Calculated properties

Calculations on near-interfacial V_O in an amorphous HfO2/In2O3 bilayer, both layers amorphous (at a depth of 5.0 Å in amorphous In2O3 from interface 1, 4-fold coordinated by In) with TASK (remark: one site in one model; shallow levels aren't counted; the defect moves or rebonds away from this site; a lower structure may be missing) yield a stable charge across the gap of amorphous In2O3 of 2 e.